rev-vdW-DF2 gives the dissociation of adsorbed COOH into adsorbed COH and O on Mo(111) (remark: not checked against measurements) an energy change of the surface reaction, each species adsorbed on its own of -0.73 eV.
DFT (r2SCAN) gives Al impurity at the (20-21) symmetric tilt boundary with [1-210] tilt axis in hexagonal close-packed Ru (energetically preferred site, 0.72 nm² of boundary area per solute atom) a shortest Al-Ru distance from the solute of 2.69 Å, an Al solute charge from Bader analysis of 1.86 e and a Voronoi volume of the Al solute of 15.0 Å^3.
r2SCAN+rVV10 predicts that a free-standing (101) film of 8 cation layers cut from polar orthorhombic (Pca21) ZrO2 (polar axis c, at -3% biaxial strain, with 1 × (OH⁻ added on the positive face and H⁺ added on the negative face) per 35 Å² cell) (remark: not checked against measurements) has a fraction of the bulk polar displacement present at the slab centre, along the bulk polar direction of 109 %, a magnitude of the in-plane cation–anion polar displacement at the film center of 0.234 Å and a relative cation–anion displacement at the centre of the film (positive for cations shifted towards the positive surface) of 0.248 Å.
BEEF-vdW on rescaled rev-vdW-DF2 geometries predicts that O_Ti in Ti5Si3(0001) (Si/Ti-terminated, site depth 0.2 Å) (off-site relaxation of O) (remark: the same calculation in rev-vdW-DF2 missed its lab check on pure metals) has an E_f(O_Ti) referenced to H2O(g) − H2(g) and solid Ti of -1.29 eV.
r2SCAN+rVV10 predicts that the reaction Si-OH + HCl → Si-Cl + H2O of one molecule with one Si-OH bond in SiO2 (amorphous, Si:OH = 6:1, model formula Si36O75H6) (at one 1.62 Å bond picked as typical, with the attacked Si bonded to 4 O, and the leaving O to 1 H and 1 Si at an angle of 115° to the bond, in the product) (remark: the glass is a bond-switching model) has a net atomic charge on the attacked Si (Bader) of 3.21 e and a QTAIM charge of the molecule's Cl atom of -0.75 e.
optB88-vdW//r2SCAN+rVV10 gives the reaction [C4H12NSi]* + RuCpEt(CO)2 → [C4H12NSi]Ru(C5H5)Et(CO)* + CO (RuCpEt(CO)2 = dicarbonyl(cyclopentadienyl)(ethyl)ruthenium) at a full inhibitor layer of bis(dimethylamino)dimethylsilane (bound by SiMe2(NMe2)2 + H* → SiC4H12N* + C2H7N; 0.7 per nm²) on methylated a-SiO2 slab modeling SiOCH, bearing 2.8 Si-CH3 groups and 1.4 OH groups per nm² (surface cell area 1.45 nm²) (remark: not checked against measurements; one patch of a glass that a learned potential made; the slab may have a lower form) a reaction energy from the separated reactants to the adsorbed products of 1.13 eV and an energy of the separated products relative to the separated reactants of 1.14 eV.
PBEsol on r2SCAN+rVV10 geometries predicts that a shorted capacitor of wurtzite GaN (0001) between B-ended TiB2(0001) electrodes (8 cation planes thick, AlB2-type TiB2 strained to fit the film, abrupt single-domain model) (remark: not checked against measurements; the electrode is strained by up to 5.2%; carriers spilled into the film in r2SCAN+rVV10, so barriers and fields reflect a pinned band edge, not the interface) has a normal component of the electric field within the film (negative if directed against the polarisation) of 7.3 MV/cm.
transition-state theory on optB88-vdW//r2SCAN+rVV10 gives the reaction Hf(NMe2)4 → C8H23HfN4* + H* (by C-H scission; Hf(NMe2)4 = tetrakis(dimethylamido)hafnium) at a full inhibitor layer of 1,3-dimethylimidazol-2-ylidene (bound by IMe → C5H7N2* + ½ H2; 3.4 per nm²), less one molecule per cell, on clean W(110) surface (1.48 nm² supercell, gas pressure 10 Pa) (remark: not checked against measurements; assumes that the H is carried off; with estimated vibrations) a log10(r_net / s⁻¹) per site at 150 °C, competing reactions neglected of -0.8, a log10(r_net / s⁻¹) per site at 250 °C, competing reactions neglected of -2.0 and a log10(r_net / s⁻¹) per site at 350 °C, competing reactions neglected of -2.7.
r2SCAN+rVV10 predicts that a top In atom (originally bonded to 6 F) carrying 3 Br (the surface has 3 F fewer) on InF3(01-12) (1.17 nm² supercell) (remark: a state may be metastable) has a QTAIM charge of the In atom of 1.87 e, a sum of the Bader charges of the ligands of -1.45 e, an outward shift of the In atom of 0.80 Å, a minimum In-surface bond length of 2.11 Å and a number of bonds still linking the In atom to the surface of 3.
rev-vdW-DF2 gives an adlayer of atomic O on Si-terminated IrSi(011) (axes b < a < c) (1.57 nm² cell) (remark: not checked against measurements; the surface itself rearranges; at best metastable in rev-vdW-DF2; may be far too high, as forms that rebuild the surface were set aside) an adsorbate formation energy averaged over the layer, 12.7 nm⁻², with the chemical potential set by O2(g) of -2.39 eV, an adsorbate formation energy averaged over the layer, 13.3 nm⁻², with the chemical potential set by O2(g) of -2.39 eV and an adsorbate formation energy averaged over the layer, 15.3 nm⁻², with the chemical potential set by O2(g) of -1.99 eV.
DD-PBE0 on HSE06 geometries gives a substitutional Mg impurity at the In site (MgIn) in bixbyite indium oxide (charge 0, spin 1/2, on the In site with 6 O at a mean 2.19 Å, about C2 symmetry, nucleus: In with 6 O at 2.17 to 2.23 Å, 4.74 Å from the atom with the most spin, mean of 2 alike) (remark: a lower, rearranged state exists) a NQCC of ¹¹⁵In of 156 MHz and an atomic spin population (Voronoi partitioning) of 0.000 electrons.
HSE06 on r2SCAN+rVV10 geometries gives polar orthorhombic (Pca21) Hf0.5Zr0.5O2 with Ge on 6.25% of the cation sites ((111) film, +1% biaxial strain, one Hf15Zr15Ge2O64 SQS, lowest-barrier unconstrained switching path found, 32 f.u.) (remark: not checked against measurements; the saddle is unconfirmed) a switching barrier Eb of 12.3 meV per formula unit.
r2SCAN+rVV10 gives ZrO2:La (6.25 cat%) in the monoclinic P21/c phase with compensating V_O on 1.56% of sites (coherent with the (111) plane of the polar phase at +1% biaxial strain, in its own most stable orientation, one SQS supercell (Zr30La2O63)) a mean net Bader charge of La of 2.13 e, a mean net Bader charge of Zr of 2.67 e and a mean net Bader charge of O of -1.34 e.
HSE06-D3(BJ)//r2SCAN+rVV10 with a ωB97M-V cluster correction predicts that the reaction SiH3CH3(g) + H* → SiH2CH3* + H2(g) (exchange with a surface group; the molecule's Si atom gives one of its own H atoms to the leaving group, and takes the surface's) at a surface Si atom on Si(110):H (cell area 1.25 nm²) (remark: not checked against measurements) has a reactant adsorption energy (negative if bound) of -0.25 eV, an energy of the separated products relative to the separated reactants of 0.00 eV, an energy of the adsorbed products relative to the separated reactants, prior to desorption of -0.05 eV and an E_des of the gas-phase product of 0.05 eV.
a collision-limit estimate on ωB97M-V//PBE0-D3(BJ) predicts that the gas-phase reaction SiHMe3 → SiMe3 + H (remark: not checked against measurements) has a log10 of the upper-bound first-order rate constant (s⁻¹) in the high-pressure limit at 200 °C of -27.2, a log10 of the upper-bound first-order rate constant (s⁻¹) in the high-pressure limit at 300 °C of -19.5 and a log10 of the upper-bound first-order rate constant (s⁻¹) in the high-pressure limit at 400 °C of -14.1.
r2SCAN ΔSCF on r2SCAN+rVV10 geometries predicts that a surface Ti atom (bonded to 5 N, and to O of the adsorbate; 0.1 Å above the adsorbate-free surface's top heavy atom; one of 2 alike) beside intact adsorbed O2 on clean TiN(100) (surface coverage 0.86 nm⁻²) (remark: its lab check passed, but had no case like this; its calibration, in a metal, may not carry over) has a BE(Ti 2p3/2) relative to the Fermi edge with single-line experimental calibration of 455.31 eV.
r2SCAN+rVV10 with HSE06 band edges predicts that an interstitial Cl atom (Cl_{i}) in 2H-molybdenum diselenide (remark: a lower state may be missing) has an E(+/−) - E_VBM of 0.32 eV and an E_CBM - E(+/−) of 1.08 eV.
B3LYP-D4/C-PCM with no outer waters predicts that aqueous-phase [Ta(SO4)2(OH)(H2O)3] (dodecahedral, singlet, ligand bound by 4 sulfuryl O; ligand, in any protonation state: sulfate) has a shortest bond length from Ta to the ligand's sulfuryl O of 2.071 Å, a longest bond length from Ta to the ligand's sulfuryl O of 2.148 Å, a Ta–OH bond length of 1.901 Å, a shortest Ta–Ow bond distance of 2.184 Å and a max. tantalum–water bond length r(Ta–Ow) of 2.212 Å.
r2SCAN+rVV10 gives polar orthorhombic (Pca21) Hf0.5Zr0.5O2 with uncompensated vacancies on 1.56% of the O sites (clamped to the polar phase's (001) plane at -2% biaxial strain, in its own lowest orientation, one quasi-random Hf16Zr16O63 cell) (remark: not checked against measurements) a computed band gap Eg (counting any defect levels) of 1.8 eV.
PBE0-D3(BJ)//ωB97X-D3(BJ) gives the gas-phase dissociative electron attachment e⁻ + Ti(OMe)2 → Ti(OMe) + OCH3⁻ (remark: not checked against measurements; a ground state's spin is unsure) a thermochemical onset at 0 K of 3.39 eV.
PBE0-D3(BJ) gives the gas-phase reaction AlMe3 + HF → AlMe2F + CH4 (remark: not checked against measurements; the reactants first form a complex; the barrier from the reactants' complex may be much higher) a HTS − ΣH(separated reactants) at 298 K, one step of -31.7 kJ mol⁻¹ and a S(TS) − ΣS(separated reactants) at 298 K and 1 bar, one step of -140 J/(mol K).
r2SCAN+rVV10 predicts that Pt(MeCp)Me3 adsorbed on bare InP(110) (molecularly adsorbed at 0.68 per nm²) (remark: this method missed its lab check; partly dissociated, with a bond stretched by over 18%) has a binding energy to the surface (negative if bound) of -1.30 eV.
rev-vdW-DF2 gives SiF(a) + H(a) → HF(a) + Si(a) on Ir(111) a d(F–Si) at the transition state for the bond being cleaved of 2.03 Å, a F–H distance in the transition state, forming bond of 1.09 Å, a magnitude of the TS imaginary frequency with the slab atoms held fixed of 596 cm^-1, a net Bader charge on the adsorbate in the activated complex of 1.12 e and a ZPE correction to the forward barrier of -0.07 eV.
DFT (r2SCAN) predicts that an O atom (bonded to 2 In and 1 Ga; 3.69 Å from the defect) at an O vacancy (charge +2; the missing O was bonded to 2 In and 2 Zn; nearest metals Zn at 2.1 Å, In at 2.4 Å, In at 2.5 Å, Zn at 2.5 Å and In at 3.2 Å) in amorphous InGaZnO_x (In/Ga/Zn molar ratio 3/1/2) (remark: such values missed their lab check; a learned potential made the glass) has a ¹⁷O C_Q of 5.51 MHz and an asymmetry ηQ of the quadrupole coupling tensor of 0.51.